| Compound | Space group | Theory | Electronic density of states N(EF) with SO coupling [per eV per atom] |
|---|---|---|---|
| hexagonal Sn2Rh3La | P6mm, #183 | r2SCAN | 0.29 |